First-principles data

reaction Ir(C2H4)2(acac)* → Ir(C2H4)(acac)* + C2H4* on Ir(111) precovered with 7.4 Si per nm², 1.61 nm² cell, acac: acetylacetonate | RPBE//rev-vdW-DF2 (remark: the surface itself rearranges; the clean surface's value is doubtful; it binds differently on the clean surface) | transition-state destabilisation relative to the clean surface, both energies referenced to the gas (positive = less stable) -1.11 eV
CH3CH2I* → CH2CH2I* + H* on Cp-precovered Rh(111) (1.9 Cp/nm²), lateral cell area: 1.57 nm² | RPBE//rev-vdW-DF2 (remark: only an estimate, as no saddle converged; the clean surface's cell may differ in width; further bonds break past the saddle) | transition-state destabilisation relative to the clean surface, both energies referenced to the gas (positive = less stable) 1.28 eV
H2O2(ads) → OOH(ads) + H(ads) on Mo(110) at a Cl precoverage of 8.9 nm⁻², lateral cell area: 1.12 nm² | rev-vdW-DF2 (remark: this method missed its lab check on clean surfaces' barriers; only an estimate, as no saddle converged; a reactant or product has no intact minimum; the clean surface's value is doubtful) | transition-state destabilisation relative to the clean surface, both energies referenced to the gas (positive = less stable) 1.55 eV
splitting of surface-bound ScCl3 into surface-bound ScCl2 and Cl on the Al/Sc-terminated (111) face of Al3Sc already carrying 5.2 C2H5 adsorbates per square nanometer, lateral cell area: 1.16 nm² | r²SCAN+rVV10//rev-vdW-DF2 (remark: the same calculation in rev-vdW-DF2 missed its lab check on clean surfaces' barriers; the saddle has no imaginary mode on a rigid slab; the layer rearranges into a higher form than its reference, and a lower one may exist; getting through the layer probably has a higher barrier; it binds differently on the clean surface) | transition-state destabilisation relative to the clean surface, both energies referenced to the gas (positive = less stable) 1.59 eV